DFT results

r2SCAN on r2SCAN+rVV10 geometries predicts that an O atom (bonded to H and C; donating an H bond to O) of intact adsorbed CF3COOH on bare anatase TiO2(101) (coverage 0.86 per nm²) has an initial-state Bader charge of O (no core hole) of -1.21 e, a net Bader charge of the core-ionized oxygen atom, core-hole charge included of -0.70 e and a Bader electrons gained by the adsorbate upon core-hole creation (overestimates the charge transfer) of 0.19.
r2SCAN meta-GGA gives the Sc_Hf–Mg_Hf center in monoclinic HfO2 [P21/c, No. 14] (charge -1) a Bader charge on a single O atom at 1.2 Å from the defect centre of -1.38 e, a Bader charge on a single O atom at 1.9 Å from the defect centre of -0.74 e, a Bader charge on a single O atom at 2.4 Å from the defect centre of -1.31 e, a Bader charge on a single O atom at 2.7 Å from the defect centre of -1.38 e, a Bader charge on a single O atom at 2.9 Å from the defect centre of -1.35 e and a q_Bader(O) for one atom 3.0 Å from the defect center (lower of 2 distinct values at this distance) of -1.38 e.
r2SCAN on r2SCAN+rVV10 geometries gives an O atom (in HO2; bonded to H and O, and to In of the surface) of the adsorbed product of the step OH* + H2O2 → OOH* + H2O on hydroxylated bixbyite In2O3(111) substrate with 3.4 × 10¹⁴ bridging OH groups/cm² (coverage 0.56 per nm²) (remark: the product may have lower forms) an initial-state Bader charge of O (no core hole) of -0.72 e.
r2SCAN meta-GGA gives the V_O–Ge_Y center in cubic Y2O3 (charge +3, on the Y site with 6 O at 2.25 to 2.33 Å) a Bader charge on a single O atom at 1.7 Å from the defect centre of -1.40 e, a Bader charge on a single O atom at 1.8 Å from the defect centre of -1.39 e, a Bader charge on a single O atom at 1.9 Å from the defect centre of -1.41 e, a q_Bader(Y) averaged over 3 atoms 2.9 Å from the defect center of 2.17 e, a Bader charge on a single O atom at 3.0 Å from the defect centre of -1.39 e and a Bader charge on a single O atom at 3.2 Å from the defect centre of -1.43 e.
r2SCAN on r2SCAN+rVV10 geometries predicts that an O atom (in CHO; bonded to C, and to Zn of the surface) of reacted HCOOH (split into OH (on Zn) and CHO (on O and Zn)) on hydroxylated w-ZnO(0001) with a bridging OH coverage of 5.6 nm⁻² (coverage 0.92 per nm²) (remark: the slab has an unscreened polarization field; other products may be lower) has an initial-state Bader charge of O (no core hole) of -1.25 e, a net Bader charge of the core-ionized oxygen atom, core-hole charge included of -0.72 e and a Bader electrons gained by the adsorbate upon core-hole creation (overestimates the charge transfer) of 0.34.
r2SCAN meta-GGA gives the Ge_Zr–Cl_O center in monoclinic ZrO2 [P21/c, No. 14] (charge -1, on the O site with 3 Zr at 2.05 to 2.16 Å) a q_Bader(O) averaged over 2 atoms 2.3 Å from the defect center of -1.29 e, a Bader charge on a single O atom at 2.5 Å from the defect centre of -1.31 e, a Bader charge on a single O atom at 2.6 Å from the defect centre of -1.32 e, a Bader charge on a single O atom at 3.0 Å from the defect centre of -1.33 e, a Bader charge on a single Zr atom at 3.1 Å from the defect centre of 2.62 e and a Bader charge on a single Zr atom at 3.2 Å from the defect centre of 2.65 e.
r2SCAN on r2SCAN+rVV10 geometries gives an O atom (bonded to C; O-C 1.13 Å) of intact adsorbed Mo(CO)6 on clean β-Ga2O3(010) slab (coverage 0.73 per nm²) (remark: the surface is metastable, as it has a lower form; less sure, as electrons probably drifted into a level that the hole pulls down) a net Bader charge of the core-ionized oxygen atom, core-hole charge included of -0.66 e and a Bader electrons gained by the adsorbate upon core-hole creation (overestimates the charge transfer) of 0.27.
r2SCAN on r2SCAN+rVV10 geometries predicts that an O atom (bonded to C and Si, and to Cu of the surface; one of 2 alike) of intact adsorbed SiMe2(OMe)2 on clean Cu(111) surface (coverage 1.14 per nm²) has an initial-state Bader charge of O (no core hole) of -1.38 e.
r2SCAN meta-GGA gives the N_O–F_O center in cubic Sc2O3 (charge 0) a Bader charge on a single O atom at 4.9 Å from the defect centre of -1.37 e and a Bader charge on a single O atom at 5.1 Å from the defect centre of -1.37 e.
r2SCAN on r2SCAN+rVV10 geometries predicts that a surface O atom (bonded to H and 3 Al; donating an H bond to Cl; 0.1 Å above the adsorbate-free surface's top heavy atom) beside reacted HCl (split into Cl (on Al) and H (on O)) on bare α-Al2O3(1-102) (coverage 0.82 per nm²) (remark: other products may be lower) has an initial-state Bader charge of O (no core hole) of -1.56 e and a net Bader charge of the core-ionized oxygen atom, core-hole charge included of -0.94 e.
r2SCAN meta-GGA gives Bi_Hf in zircon-type HfSiO4 (charge +1) a q_Bader(O) averaged over 4 atoms 2.1 Å from the defect center of -1.38 e, a q_Bader(O) averaged over 4 atoms 2.3 Å from the defect center of -1.42 e, a q_Bader(Si) averaged over 2 atoms 3.0 Å from the defect center of 3.19 e, a q_Bader(Si) averaged over 4 atoms 3.6 Å from the defect center of 3.19 e and a Bader charge on a single Hf atom at 3.7 Å from the defect centre of 2.74 e.
r2SCAN on r2SCAN+rVV10 geometries predicts that an O atom (in C2H6O2Sb; bonded to H and Sb; accepting an H bond from O, donating an H bond to O) of the adsorbed product of the step O-Sb(OEt)2* + H2O → O-Sb(OH)(OEt)* + EtOH (earlier: Sb(OEt)3 binds at O-H and loses OEt as EtOH) on hydroxylated α-cristobalite SiO2(101) (single silanols, 4.9 OH/nm²) (coverage 0.61 per nm²) (remark: the product may have lower forms) has an initial-state Bader charge of O (no core hole) of -1.28 e.
r2SCAN meta-GGA gives an O atom (bonded to 2 W at 2.14 to 2.15 Å and 2 Hf at 2.26 to 2.40 Å; 3.1 Å from the defect's centre; 1.5 Å into the amorphous HfO2 from the electrode's outer plane) at N on O's site (1.3 Å outside the electrode's outer plane) in a stack of metal-insulator-metal stack (amorphous HfO2, W(110) electrodes, O excess of 6.2 atoms/nm²) (remark: one small model of the interface; the stack has a lower, rebuilt form) a ground-state atoms-in-molecules (AIM) charge on O of -1.30 e and a change in the atom's electron count on creating its core hole, for bands within about 1 eV of the Fermi level of -0.02.
r2SCAN on r2SCAN+rVV10 geometries gives an O atom (bonded to C) of intact adsorbed CO on bare GaAs(110) (coverage 0.74 per nm²) (remark: less sure, as electrons probably drifted into a level that the hole pulls down) a net Bader charge of the core-ionized oxygen atom, core-hole charge included of -0.67 e and a Bader electrons gained by the adsorbate upon core-hole creation (overestimates the charge transfer) of 0.80.
r2SCAN on r2SCAN+rVV10 geometries predicts that an O atom (in C5H7O2; bonded to C, and to 3 La of the surface) of reacted acetylacetone (enol) (split into C5H7O2 (on La) and H (on O)) on bare (0001)-oriented slab of hexagonal La2O3 (coverage 0.83 per nm²) (remark: other products may be lower) has an initial-state Bader charge of O (no core hole) of -1.25 e.
r2SCAN on r2SCAN+rVV10 geometries gives a surface O atom (bonded to Ge, and to Ti of the adsorbate; 0.1 Å above the adsorbate-free surface's top heavy atom) beside the adsorbed product of the step O-H* + Ti(OiPr)4 → O-Ti(OiPr)3* + iPrOH on OH/H-terminated Ge(100)-(2×1) (one of each per dimer, all OH on the same side of the dimer row) (coverage 0.78 per nm²) (remark: the product may have lower forms) an initial-state Bader charge of O (no core hole) of -1.19 e and a net Bader charge of the core-ionized oxygen atom, core-hole charge included of -0.75 e.
r2SCAN on r2SCAN+rVV10 geometries predicts that an O atom (in C11H19O2; bonded to C, and to Cu of the surface; one of 2 alike) of reacted 2,2,6,6-tetramethyl-3,5-heptanedione (enol) (split into C11H19O2 (on Cu) and H (on O)) on clean Cu2O(111) (coverage 0.81 per nm²) (remark: another termination may be more stable; the surface is metastable, as it has a lower form; includes a rearrangement of the slab; other products may be lower; less sure, as electrons probably drifted into a level that the hole pulls down) has a net Bader charge of the core-ionized oxygen atom, core-hole charge included of -0.74 e and a Bader electrons gained by the adsorbate upon core-hole creation (overestimates the charge transfer) of 0.26.
r2SCAN on r2SCAN+rVV10 geometries gives an O atom (in C5H7O2, which has no bond to the surface; bonded to C; accepting 3 H bonds from N; one of 2 alike) of reacted acetylacetone (enol) (split into C5H7O2 (with no bond to the surface) and H (on N)) on GaN(10-10), with one NH2 on each top Ga and one H on each top N (coverage 1.01 per nm²) (remark: other products may be lower) an initial-state Bader charge of O (no core hole) of -1.23 e, a net Bader charge of the core-ionized oxygen atom, core-hole charge included of -0.74 e, a Bader electrons gained by the adsorbate upon core-hole creation (overestimates the charge transfer) of 0.11 and a difference between the highest and lowest initial-state O 1s shifts of like atoms of 0.07 eV.
r2SCAN on r2SCAN+rVV10 geometries gives an O atom (in CH3O3S; bonded to S, and to Sn of the surface) of the adsorbed product of the step OH* + MeSO3H → O3SMe* + H2O on rutile SnO2(110) hydroxylated to 4.7 terminal OH and 4.7 bridging OH per nm² (coverage 0.78 per nm²) (remark: the product may have lower forms) an initial-state Bader charge of O (no core hole) of -1.37 e, a net Bader charge of the core-ionized oxygen atom, core-hole charge included of -0.79 e and a Bader electrons gained by the adsorbate upon core-hole creation (overestimates the charge transfer) of 0.18.
r2SCAN meta-GGA gives Al on Ge's site next to Si on Ge's site in rutile GeO2 [P42/mnm] (charge -1, atom: O with 1 Si at 1.76 Å, 1 Ge at 1.88 Å and 1 Al at 1.89 Å, 1.8 Å from the defect) a ground-state partial charge on oxygen from Bader analysis of -1.51 e and a change in O Bader charge relative to the perfect crystal of -0.22 e.
r2SCAN meta-GGA gives the Y_Hf–C_O center in ordered Hf0.5Zr0.5O2 [Pc, No. 7] (polar orthorhombic phase, Hf and Zr in alternate (001) planes, charge -1, on the O site with 2 Hf at 2.12 to 2.24 Å and 2 Zr at 2.15 to 2.26 Å) a Bader charge on a single O atom at 2.8 Å from the defect centre of -1.35 e, a Bader charge on a single Zr atom at 2.9 Å from the defect centre of 2.56 e, a Bader charge on a single O atom at 2.9 Å from the defect centre of -1.36 e, a Bader charge on a single O atom at 3.0 Å from the defect centre of -1.33 e, a Bader charge on a single O atom at 3.1 Å from the defect centre of -1.32 e and a Bader charge on a single O atom at 3.2 Å from the defect centre of -1.33 e.
r2SCAN on r2SCAN+rVV10 geometries predicts that an O atom (in C7H12NOZr; bonded to H and Zr; accepting an H bond from O) of the adsorbed product of the step O-Zr(C5H5)(NMe2)2* + H2O → O-Zr(C5H5)(NMe2)(OH)* + HNMe2 (earlier: ZrCp(NMe2)3 binds at O-H and loses NMe2 as HNMe2) on non-crystalline Ta2O5 carrying 4.7 OH per nm² of surface (coverage 0.79 per nm²) (remark: one small patch, and a learned potential made the glass; the surface is metastable, as it has a lower form; the product may have lower forms) has an initial-state Bader charge of O (no core hole) of -1.29 e, a net Bader charge of the core-ionized oxygen atom, core-hole charge included of -0.78 e and a Bader electrons gained by the adsorbate upon core-hole creation (overestimates the charge transfer) of 0.14.
r2SCAN on r2SCAN+rVV10 geometries gives an O atom (in C2H5O; bonded to C, and to Si of the surface) of reacted Si(OEt)4 (split into C6H15FO3Si (with F from the slab, with no bond to the surface) and C2H5O (on Si)) on silicon (100) surface in the 2×1 reconstruction with one fluorine atom bonded to each dimer atom (coverage 0.85 per nm²) (remark: other products may be lower) an initial-state Bader charge of O (no core hole) of -1.39 e, a net Bader charge of the core-ionized oxygen atom, core-hole charge included of -0.82 e and a Bader electrons gained by the adsorbate upon core-hole creation (overestimates the charge transfer) of 0.21.